Crystal  System  Functional  Remark  E_ads of the molecule (negative = bound) [eV]
amorphous SiO2 with 4.1 OH per nm²  H2 adsorbed on a full inhibitor layer of 1,2,4-triazole (bound by triazole + OH* → C2H2N3* + H2O; 3.4 per nm²), 1.45 nm² cell  ωB97M-V//r2SCAN+rVV10  r2SCAN+rVV10 missed its lab check on layers' densities and losses; one patch of a glass that a learned potential made; the slab has a lower form  -0.09